Computed values

Calculations on Sb₂Te₃ (Pnma, orthorhombic) with PBE+D3(BJ) yield a lattice constant a of 12.49 Å, a lattice constant b of 4.217 Å, a lattice constant c of 12.02 Å, a density of 6.572 g/cm³, a mean distance to the nearest neighbour of 2.911 Å and a mean spacing of the layers of 6.244 Å. As measured, Sb2Te3 (tetradymite, R-3m) has a density of 6.44 g/cm³.
Calculations on IrTe2 (C2/m) with r²SCAN yield a mean distance from Te to its 3 nearest neighbours of 2.671 Å.
Calculations on CeNi₂GaAs (I4mm, tetragonal) with MACE-MPA-0 (machine-learned potential) yield a volume of 16.7 Å³ per atom.
With LDA, we obtain for the (010) surface of W₅Mo (Cmmm, orthorhombic) (4.5 Å thin film) a work function of 4.82 eV.
With r²SCAN+D3(BJ), we obtain for W2TiVS5Te3 (Cm) a volume of 20.7 Å³ per atom.
With SevenNet-l3i5 (machine-learned potential), we obtain for Ag2TaNbO6 (R3) a shear modulus (Hill average) of 21.88 GPa, a Young's modulus (Hill average) of 62.11 GPa, an elastic constant C11 of 185.4 GPa, an elastic constant C12 of 111.6 GPa, an elastic constant C13 of 93.54 GPa and an elastic constant C33 of 187.4 GPa.
Calculations on Al₂PAs (P4̄m2, tetragonal) with r²SCAN yield a hole mass (harmonic mean over directions) of 0.312 m_e.
Calculations on CdZn₄S₅ (R3m, rhombohedral) with PBEsol yield a volume of 20.2 Å³ per atom.